DFT results

| compound | symmetry | case | lab value | theory | result |
|---|---|---|---|---|---|
| BiAu3O6 | C2/m | temperature: 300 | - | Boltzmann equation in PET-MAD, on a structure that the potential relaxed and DFT didn't | average κL at 300 K (MLIP, BTE) 4.92 W/mK; lattice contribution to the thermal conductivity at 300 K, maximum over all directions (Boltzmann transport, machine-learnt potential) 6.68 W/mK; lowest principal lattice thermal conductivity (LTC) at 300 K from a phonon BTE calculation with a machine learning potential (MLP) 1.57 W/mK; max-to-min anisotropy ratio of the phonon thermal conductivity at 300 K from BTE calculations with a machine-learned force field 4.26; average isotopically pure lattice thermal conductivity at 300 K (BTE, machine-learning potential) 4.93 W/mK; avg. phonon linewidth/frequency (300 K, BTE, ML potential) 3.20 % |
| Cu3CaO4 | Pm-3n | temperature: 300 | - | Boltzmann equation in PET-MAD, on a structure that the potential relaxed and DFT didn't | average κL at 300 K (MLIP, BTE) 11.51 W/mK; lattice contribution to the thermal conductivity at 300 K, maximum over all directions (Boltzmann transport, machine-learnt potential) 11.51 W/mK; lowest principal lattice thermal conductivity (LTC) at 300 K from a phonon BTE calculation with a machine learning potential (MLP) 11.51 W/mK; max-to-min anisotropy ratio of the phonon thermal conductivity at 300 K from BTE calculations with a machine-learned force field 1.00; average isotopically pure lattice thermal conductivity at 300 K (BTE, machine-learning potential) 11.73 W/mK; avg. phonon linewidth/frequency (300 K, BTE, ML potential) 1.31 % |
| V2CaO5 | Pmmn | temperature: 300 | - | Boltzmann equation in PET-OMat, on a structure that the potential relaxed and DFT didn't | average κL at 300 K (MLIP, BTE) 3.89 W/mK; lattice contribution to the thermal conductivity at 300 K, maximum over all directions (Boltzmann transport, machine-learnt potential) 4.99 W/mK; lowest principal lattice thermal conductivity (LTC) at 300 K from a phonon BTE calculation with a machine learning potential (MLP) 2.64 W/mK; max-to-min anisotropy ratio of the phonon thermal conductivity at 300 K from BTE calculations with a machine-learned force field 1.89; average isotopically pure lattice thermal conductivity at 300 K (BTE, machine-learning potential) 3.91 W/mK; avg. phonon linewidth/frequency (300 K, BTE, ML potential) 2.42 % |
| K2LiNi3O6 | P-1 | temperature: 300 | - | Boltzmann equation in PET-OMat, on a structure that the potential relaxed and DFT didn't | average κL at 300 K (MLIP, BTE) 2.77 W/mK; average isotopically pure lattice thermal conductivity at 300 K (BTE, machine-learning potential) 2.81 W/mK; avg. phonon linewidth/frequency (300 K, BTE, ML potential) 2.80 %; MLIP-BTE fraction of phonon thermal conductivity arising from intermode tunneling at 300 K 21.00 %; four-phonon scattering fraction for heat-carrying phonons at 300 K (BTE, MLIP) 10.0 %; phonon mean free path at which the normalized cumulative κL reaches 0.5 (BTE with an MLFF, T = 300 K) 6.8 nm |
| BeZnSe2 | P-4m2 | temperature: 300 | - | Boltzmann equation in PET-MAD, on a structure that the potential relaxed and DFT didn't | average κL at 300 K (MLIP, BTE) 25.66 W/mK; lattice contribution to the thermal conductivity at 300 K, maximum over all directions (Boltzmann transport, machine-learnt potential) 28.33 W/mK; lowest principal lattice thermal conductivity (LTC) at 300 K from a phonon BTE calculation with a machine learning potential (MLP) 20.32 W/mK; max-to-min anisotropy ratio of the phonon thermal conductivity at 300 K from BTE calculations with a machine-learned force field 1.39; average isotopically pure lattice thermal conductivity at 300 K (BTE, machine-learning potential) 28.59 W/mK; avg. phonon linewidth/frequency (300 K, BTE, ML potential) 0.52 % |
| CdNaSb | P63mc | temperature: 300 | - | Boltzmann equation in PET-MAD, on a structure that the potential relaxed and DFT didn't | average κL at 300 K (MLIP, BTE) 1.67 W/mK; lattice contribution to the thermal conductivity at 300 K, maximum over all directions (Boltzmann transport, machine-learnt potential) 1.78 W/mK; lowest principal lattice thermal conductivity (LTC) at 300 K from a phonon BTE calculation with a machine learning potential (MLP) 1.61 W/mK; max-to-min anisotropy ratio of the phonon thermal conductivity at 300 K from BTE calculations with a machine-learned force field 1.11; average isotopically pure lattice thermal conductivity at 300 K (BTE, machine-learning potential) 1.67 W/mK; avg. phonon linewidth/frequency (300 K, BTE, ML potential) 3.35 % |
| DyKF4 | Pnma | temperature: 300 | - | Boltzmann equation in PET-OMat, on a structure that the potential relaxed and DFT didn't | average κL at 300 K (MLIP, BTE) 2.12 W/mK; lattice contribution to the thermal conductivity at 300 K, maximum over all directions (Boltzmann transport, machine-learnt potential) 2.98 W/mK; lowest principal lattice thermal conductivity (LTC) at 300 K from a phonon BTE calculation with a machine learning potential (MLP) 1.37 W/mK; max-to-min anisotropy ratio of the phonon thermal conductivity at 300 K from BTE calculations with a machine-learned force field 2.17; average isotopically pure lattice thermal conductivity at 300 K (BTE, machine-learning potential) 2.12 W/mK; avg. phonon linewidth/frequency (300 K, BTE, ML potential) 4.50 % |
| Sn2CaP2 | R-3m | temperature: 300 | - | Boltzmann equation in PET-MAD, on a structure that the potential relaxed and DFT didn't | average κL at 300 K (MLIP, BTE) 5.40 W/mK; lattice contribution to the thermal conductivity at 300 K, maximum over all directions (Boltzmann transport, machine-learnt potential) 6.77 W/mK; lowest principal lattice thermal conductivity (LTC) at 300 K from a phonon BTE calculation with a machine learning potential (MLP) 2.67 W/mK; max-to-min anisotropy ratio of the phonon thermal conductivity at 300 K from BTE calculations with a machine-learned force field 2.54; average isotopically pure lattice thermal conductivity at 300 K (BTE, machine-learning potential) 5.75 W/mK; avg. phonon linewidth/frequency (300 K, BTE, ML potential) 1.10 % |
| Li2Zn3Ge3O4N4 | P-4 | temperature: 300 | - | Boltzmann equation in PET-MAD, on a structure that the potential relaxed and DFT didn't | average κL at 300 K (MLIP, BTE) 24.10 W/mK; lattice contribution to the thermal conductivity at 300 K, maximum over all directions (Boltzmann transport, machine-learnt potential) 31.47 W/mK; lowest principal lattice thermal conductivity (LTC) at 300 K from a phonon BTE calculation with a machine learning potential (MLP) 9.34 W/mK; max-to-min anisotropy ratio of the phonon thermal conductivity at 300 K from BTE calculations with a machine-learned force field 3.37; average isotopically pure lattice thermal conductivity at 300 K (BTE, machine-learning potential) 26.15 W/mK; avg. phonon linewidth/frequency (300 K, BTE, ML potential) 0.69 % |
| InRbCs2As2 | Ibam | temperature: 300 | - | Boltzmann equation in PET-MAD, on a structure that the potential relaxed and DFT didn't | average κL at 300 K (MLIP, BTE) 0.65 W/mK; lattice contribution to the thermal conductivity at 300 K, maximum over all directions (Boltzmann transport, machine-learnt potential) 0.84 W/mK; lowest principal lattice thermal conductivity (LTC) at 300 K from a phonon BTE calculation with a machine learning potential (MLP) 0.45 W/mK; max-to-min anisotropy ratio of the phonon thermal conductivity at 300 K from BTE calculations with a machine-learned force field 1.87; average isotopically pure lattice thermal conductivity at 300 K (BTE, machine-learning potential) 0.65 W/mK; avg. phonon linewidth/frequency (300 K, BTE, ML potential) 3.20 % |
| AlMoO3 | R3c | temperature: 300, grain: 20 | - | Boltzmann equation in PET-OMat, on a structure that the potential relaxed and DFT didn't | average κL at 300 K (MLIP, BTE) 12.26 W/mK; lattice contribution to the thermal conductivity at 300 K, maximum over all directions (Boltzmann transport, machine-learnt potential) 12.62 W/mK; lowest principal lattice thermal conductivity (LTC) at 300 K from a phonon BTE calculation with a machine learning potential (MLP) 12.08 W/mK; max-to-min anisotropy ratio of the phonon thermal conductivity at 300 K from BTE calculations with a machine-learned force field 1.04; average isotopically pure lattice thermal conductivity at 300 K (BTE, machine-learning potential) 12.58 W/mK; avg. phonon linewidth/frequency (300 K, BTE, ML potential) 1.37 % |
| In3K3Ge12Si8 | Pm-3n | temperature: 300 | - | Boltzmann equation in PET-MAD, on a structure that the potential relaxed and DFT didn't | average κL at 300 K (MLIP, BTE) 2.90 W/mK; lattice contribution to the thermal conductivity at 300 K, maximum over all directions (Boltzmann transport, machine-learnt potential) 2.90 W/mK; lowest principal lattice thermal conductivity (LTC) at 300 K from a phonon BTE calculation with a machine learning potential (MLP) 2.90 W/mK; max-to-min anisotropy ratio of the phonon thermal conductivity at 300 K from BTE calculations with a machine-learned force field 1.00; average isotopically pure lattice thermal conductivity at 300 K (BTE, machine-learning potential) 2.95 W/mK; avg. phonon linewidth/frequency (300 K, BTE, ML potential) 1.33 % |
| Mg2Cu3SbO6 | C2/m | temperature: 300 | - | Boltzmann equation in PET-MAD, on a structure that the potential relaxed and DFT didn't | average κL at 300 K (MLIP, BTE) 20.64 W/mK; lattice contribution to the thermal conductivity at 300 K, maximum over all directions (Boltzmann transport, machine-learnt potential) 37.63 W/mK; lowest principal lattice thermal conductivity (LTC) at 300 K from a phonon BTE calculation with a machine learning potential (MLP) 9.86 W/mK; max-to-min anisotropy ratio of the phonon thermal conductivity at 300 K from BTE calculations with a machine-learned force field 3.82; average isotopically pure lattice thermal conductivity at 300 K (BTE, machine-learning potential) 21.27 W/mK; avg. phonon linewidth/frequency (300 K, BTE, ML potential) 1.18 % |
| Ga2In2MgO7 | P63mc | temperature: 300 | - | Boltzmann equation in PET-MAD, on a structure that the potential relaxed and DFT didn't | average κL at 300 K (MLIP, BTE) 15.39 W/mK; average isotopically pure lattice thermal conductivity at 300 K (BTE, machine-learning potential) 15.59 W/mK; avg. phonon linewidth/frequency (300 K, BTE, ML potential) 1.35 %; MLIP-BTE fraction of phonon thermal conductivity arising from intermode tunneling at 300 K 2.46 %; four-phonon scattering fraction for heat-carrying phonons at 300 K (BTE, MLIP) 3.4 %; phonon mean free path at which the normalized cumulative κL reaches 0.5 (BTE with an MLFF, T = 300 K) 40.7 nm |
| Sr3Pb3Cu3Sn3VS16 | R3c | temperature: 300 | - | Boltzmann equation in PET-MAD, on a structure that the potential relaxed and DFT didn't | average κL at 300 K (MLIP, BTE) 0.49 W/mK; lattice contribution to the thermal conductivity at 300 K, maximum over all directions (Boltzmann transport, machine-learnt potential) 0.55 W/mK; lowest principal lattice thermal conductivity (LTC) at 300 K from a phonon BTE calculation with a machine learning potential (MLP) 0.46 W/mK; max-to-min anisotropy ratio of the phonon thermal conductivity at 300 K from BTE calculations with a machine-learned force field 1.19; average isotopically pure lattice thermal conductivity at 300 K (BTE, machine-learning potential) 0.49 W/mK; avg. phonon linewidth/frequency (300 K, BTE, ML potential) 6.15 % |
| ZnSiN2 | I-42d | temperature: 300, grain: 20 | - | Boltzmann equation in PET-MAD, on a structure that the potential relaxed and DFT didn't | average κL at 300 K (MLIP, BTE) 52.12 W/mK; lattice contribution to the thermal conductivity at 300 K, maximum over all directions (Boltzmann transport, machine-learnt potential) 52.67 W/mK; lowest principal lattice thermal conductivity (LTC) at 300 K from a phonon BTE calculation with a machine learning potential (MLP) 51.84 W/mK; max-to-min anisotropy ratio of the phonon thermal conductivity at 300 K from BTE calculations with a machine-learned force field 1.02; average isotopically pure lattice thermal conductivity at 300 K (BTE, machine-learning potential) 54.86 W/mK; avg. phonon linewidth/frequency (300 K, BTE, ML potential) 0.68 % |
| ZnMgTe3 | Pnma | temperature: 300 | - | Boltzmann equation in PET-MAD, on a structure that the potential relaxed and DFT didn't | average κL at 300 K (MLIP, BTE) 1.77 W/mK; lattice contribution to the thermal conductivity at 300 K, maximum over all directions (Boltzmann transport, machine-learnt potential) 2.03 W/mK; lowest principal lattice thermal conductivity (LTC) at 300 K from a phonon BTE calculation with a machine learning potential (MLP) 1.53 W/mK; max-to-min anisotropy ratio of the phonon thermal conductivity at 300 K from BTE calculations with a machine-learned force field 1.33; average isotopically pure lattice thermal conductivity at 300 K (BTE, machine-learning potential) 1.80 W/mK; avg. phonon linewidth/frequency (300 K, BTE, ML potential) 2.92 % |
| AlReSi | I4mm | temperature: 300 | - | Boltzmann equation in PET-MAD, on a structure that the potential relaxed and DFT didn't | average κL at 300 K (MLIP, BTE) 21.96 W/mK; lattice contribution to the thermal conductivity at 300 K, maximum over all directions (Boltzmann transport, machine-learnt potential) 22.41 W/mK; lowest principal lattice thermal conductivity (LTC) at 300 K from a phonon BTE calculation with a machine learning potential (MLP) 21.05 W/mK; max-to-min anisotropy ratio of the phonon thermal conductivity at 300 K from BTE calculations with a machine-learned force field 1.06; average isotopically pure lattice thermal conductivity at 300 K (BTE, machine-learning potential) 22.16 W/mK; avg. phonon linewidth/frequency (300 K, BTE, ML potential) 0.70 % |
| TiWRu4BeSi | R3m | temperature: 300 | - | Boltzmann equation in PET-MAD, on a structure that the potential relaxed and DFT didn't | average κL at 300 K (MLIP, BTE) 11.85 W/mK; lattice contribution to the thermal conductivity at 300 K, maximum over all directions (Boltzmann transport, machine-learnt potential) 12.86 W/mK; lowest principal lattice thermal conductivity (LTC) at 300 K from a phonon BTE calculation with a machine learning potential (MLP) 9.84 W/mK; max-to-min anisotropy ratio of the phonon thermal conductivity at 300 K from BTE calculations with a machine-learned force field 1.31; average isotopically pure lattice thermal conductivity at 300 K (BTE, machine-learning potential) 12.59 W/mK; avg. phonon linewidth/frequency (300 K, BTE, ML potential) 0.58 % |
| ZnSe | F-43m | temperature: 300, grain: 20 | thermal conductivity 18 W/(m K) (300 K, CVD material) | Boltzmann equation in PET-MAD, on a structure that the potential relaxed and DFT didn't | average κL at 300 K (MLIP, BTE) 21.61 W/mK; lattice contribution to the thermal conductivity at 300 K, maximum over all directions (Boltzmann transport, machine-learnt potential) 21.61 W/mK; lowest principal lattice thermal conductivity (LTC) at 300 K from a phonon BTE calculation with a machine learning potential (MLP) 21.61 W/mK; max-to-min anisotropy ratio of the phonon thermal conductivity at 300 K from BTE calculations with a machine-learned force field 1.00; average isotopically pure lattice thermal conductivity at 300 K (BTE, machine-learning potential) 23.00 W/mK; avg. phonon linewidth/frequency (300 K, BTE, ML potential) 0.88 % |
| MgSb2O6 | P42/mnm | temperature: 300 | - | Boltzmann equation in PET-MAD, on a structure that the potential relaxed and DFT didn't | average κL at 300 K (MLIP, BTE) 27.45 W/mK; lattice contribution to the thermal conductivity at 300 K, maximum over all directions (Boltzmann transport, machine-learnt potential) 30.04 W/mK; lowest principal lattice thermal conductivity (LTC) at 300 K from a phonon BTE calculation with a machine learning potential (MLP) 26.16 W/mK; max-to-min anisotropy ratio of the phonon thermal conductivity at 300 K from BTE calculations with a machine-learned force field 1.15; average isotopically pure lattice thermal conductivity at 300 K (BTE, machine-learning potential) 27.82 W/mK; avg. phonon linewidth/frequency (300 K, BTE, ML potential) 0.75 % |
| Rh4FeCuO8 | F-43m | temperature: 300 | - | Boltzmann equation in PET-OMat, on a structure that the potential relaxed and DFT didn't | average κL at 300 K (MLIP, BTE) 9.40 W/mK; lattice contribution to the thermal conductivity at 300 K, maximum over all directions (Boltzmann transport, machine-learnt potential) 9.40 W/mK; lowest principal lattice thermal conductivity (LTC) at 300 K from a phonon BTE calculation with a machine learning potential (MLP) 9.40 W/mK; max-to-min anisotropy ratio of the phonon thermal conductivity at 300 K from BTE calculations with a machine-learned force field 1.00; average isotopically pure lattice thermal conductivity at 300 K (BTE, machine-learning potential) 9.44 W/mK; avg. phonon linewidth/frequency (300 K, BTE, ML potential) 1.21 % |
| AlYO3 | Pnma | temperature: 300, grain: 20 | thermal conductivity 11 W/(m K) (orthorhombic) | Boltzmann equation in PET-MAD, on a structure that the potential relaxed and DFT didn't | average κL at 300 K (MLIP, BTE) 9.69 W/mK; average isotopically pure lattice thermal conductivity at 300 K (BTE, machine-learning potential) 9.69 W/mK; avg. phonon linewidth/frequency (300 K, BTE, ML potential) 1.50 %; MLIP-BTE fraction of phonon thermal conductivity arising from intermode tunneling at 300 K 6.00 %; four-phonon scattering fraction for heat-carrying phonons at 300 K (BTE, MLIP) 3.0 %; phonon mean free path at which the normalized cumulative κL reaches 0.5 (BTE with an MLFF, T = 300 K) 41.0 nm |
| Pb2Tl2O3 | P21/c | temperature: 300 | - | Boltzmann equation in PET-MAD, on a structure that the potential relaxed and DFT didn't | average κL at 300 K (MLIP, BTE) 0.68 W/mK; lattice contribution to the thermal conductivity at 300 K, maximum over all directions (Boltzmann transport, machine-learnt potential) 0.84 W/mK; lowest principal lattice thermal conductivity (LTC) at 300 K from a phonon BTE calculation with a machine learning potential (MLP) 0.51 W/mK; max-to-min anisotropy ratio of the phonon thermal conductivity at 300 K from BTE calculations with a machine-learned force field 1.65; average isotopically pure lattice thermal conductivity at 300 K (BTE, machine-learning potential) 0.68 W/mK; avg. phonon linewidth/frequency (300 K, BTE, ML potential) 6.05 % |
| PdCu2O3 | Cccm | temperature: 300 | - | Boltzmann equation in PET-MAD, on a structure that the potential relaxed and DFT didn't | average κL at 300 K (MLIP, BTE) 28.20 W/mK; lattice contribution to the thermal conductivity at 300 K, maximum over all directions (Boltzmann transport, machine-learnt potential) 32.43 W/mK; lowest principal lattice thermal conductivity (LTC) at 300 K from a phonon BTE calculation with a machine learning potential (MLP) 23.19 W/mK; max-to-min anisotropy ratio of the phonon thermal conductivity at 300 K from BTE calculations with a machine-learned force field 1.40; average isotopically pure lattice thermal conductivity at 300 K (BTE, machine-learning potential) 29.07 W/mK; avg. phonon linewidth/frequency (300 K, BTE, ML potential) 1.01 % |
| Pd3Cu2O5 | Cccm | temperature: 300 | - | Boltzmann equation in PET-MAD, on a structure that the potential relaxed and DFT didn't | average κL at 300 K (MLIP, BTE) 30.08 W/mK; lattice contribution to the thermal conductivity at 300 K, maximum over all directions (Boltzmann transport, machine-learnt potential) 33.78 W/mK; lowest principal lattice thermal conductivity (LTC) at 300 K from a phonon BTE calculation with a machine learning potential (MLP) 24.44 W/mK; max-to-min anisotropy ratio of the phonon thermal conductivity at 300 K from BTE calculations with a machine-learned force field 1.38; average isotopically pure lattice thermal conductivity at 300 K (BTE, machine-learning potential) 31.42 W/mK; avg. phonon linewidth/frequency (300 K, BTE, ML potential) 0.86 % |
| PtSe2 | Fd-3m | temperature: 300 | PtSe2 (P-3m1): thermal conductivity 40.42 W/(m K) (in the basal plane, 59 nm thick flake, from Eg mode, optothermal Raman) | Boltzmann equation in PET-MAD, on a structure that the potential relaxed and DFT didn't | average κL at 300 K (MLIP, BTE) 15.52 W/mK; lattice contribution to the thermal conductivity at 300 K, maximum over all directions (Boltzmann transport, machine-learnt potential) 15.52 W/mK; lowest principal lattice thermal conductivity (LTC) at 300 K from a phonon BTE calculation with a machine learning potential (MLP) 15.52 W/mK; max-to-min anisotropy ratio of the phonon thermal conductivity at 300 K from BTE calculations with a machine-learned force field 1.00; average isotopically pure lattice thermal conductivity at 300 K (BTE, machine-learning potential) 16.20 W/mK; avg. phonon linewidth/frequency (300 K, BTE, ML potential) 0.36 % |
| MgS | F-43m | temperature: 300, grain: 20 | - | Boltzmann equation in PET-MAD, on a structure that the potential relaxed and DFT didn't | average κL at 300 K (MLIP, BTE) 47.08 W/mK; lattice contribution to the thermal conductivity at 300 K, maximum over all directions (Boltzmann transport, machine-learnt potential) 47.08 W/mK; lowest principal lattice thermal conductivity (LTC) at 300 K from a phonon BTE calculation with a machine learning potential (MLP) 47.08 W/mK; max-to-min anisotropy ratio of the phonon thermal conductivity at 300 K from BTE calculations with a machine-learned force field 1.00; average isotopically pure lattice thermal conductivity at 300 K (BTE, machine-learning potential) 50.03 W/mK; avg. phonon linewidth/frequency (300 K, BTE, ML potential) 0.57 % |
| BeZn3Se4 | P-4m2 | temperature: 300 | - | Boltzmann equation in PET-MAD, on a structure that the potential relaxed and DFT didn't | average κL at 300 K (MLIP, BTE) 12.57 W/mK; average isotopically pure lattice thermal conductivity at 300 K (BTE, machine-learning potential) 13.39 W/mK; avg. phonon linewidth/frequency (300 K, BTE, ML potential) 0.87 %; MLIP-BTE fraction of phonon thermal conductivity arising from intermode tunneling at 300 K 1.65 %; four-phonon scattering fraction for heat-carrying phonons at 300 K (BTE, MLIP) 11.8 %; phonon mean free path at which the normalized cumulative κL reaches 0.5 (BTE with an MLFF, T = 300 K) 110.2 nm |
| Lu2Sn2O7 | Fd-3m | temperature: 300 | - | Boltzmann equation in PET-MAD, on a structure that the potential relaxed and DFT didn't | average κL at 300 K (MLIP, BTE) 3.13 W/mK; lattice contribution to the thermal conductivity at 300 K, maximum over all directions (Boltzmann transport, machine-learnt potential) 3.13 W/mK; lowest principal lattice thermal conductivity (LTC) at 300 K from a phonon BTE calculation with a machine learning potential (MLP) 3.13 W/mK; max-to-min anisotropy ratio of the phonon thermal conductivity at 300 K from BTE calculations with a machine-learned force field 1.00; average isotopically pure lattice thermal conductivity at 300 K (BTE, machine-learning potential) 3.14 W/mK; avg. phonon linewidth/frequency (300 K, BTE, ML potential) 3.46 % |
| BaCd2Sb2 | Pnma | temperature: 300 | - | Boltzmann equation in PET-MAD, on a structure that the potential relaxed and DFT didn't | average κL at 300 K (MLIP, BTE) 0.51 W/mK; lattice contribution to the thermal conductivity at 300 K, maximum over all directions (Boltzmann transport, machine-learnt potential) 0.72 W/mK; lowest principal lattice thermal conductivity (LTC) at 300 K from a phonon BTE calculation with a machine learning potential (MLP) 0.39 W/mK; max-to-min anisotropy ratio of the phonon thermal conductivity at 300 K from BTE calculations with a machine-learned force field 1.86; average isotopically pure lattice thermal conductivity at 300 K (BTE, machine-learning potential) 0.51 W/mK; avg. phonon linewidth/frequency (300 K, BTE, ML potential) 4.77 % |
| chalcopyrite BeSiN2 | I-42d | temperature: 300 | - | Boltzmann equation in PET-MAD, on a structure that the potential relaxed and DFT didn't | average κL at 300 K (MLIP, BTE) 155.15 W/mK; lattice contribution to the thermal conductivity at 300 K, maximum over all directions (Boltzmann transport, machine-learnt potential) 166.51 W/mK; lowest principal lattice thermal conductivity (LTC) at 300 K from a phonon BTE calculation with a machine learning potential (MLP) 149.47 W/mK; max-to-min anisotropy ratio of the phonon thermal conductivity at 300 K from BTE calculations with a machine-learned force field 1.11; average isotopically pure lattice thermal conductivity at 300 K (BTE, machine-learning potential) 161.41 W/mK; avg. phonon linewidth/frequency (300 K, BTE, ML potential) 0.17 % |